orthorhombic In4SeS [Amm2, #38], +1% biaxial strain in the (001) plane / r2SCAN+SOC / theoretical energy band gap: 0.00 eV
trigonal SrIrRhO6 [P312, #149] / HSE06 (remark: doubtful: the run may have ended in a false, metastable or unconverged electronic or spin state) / theoretical energy band gap: 0.00 eV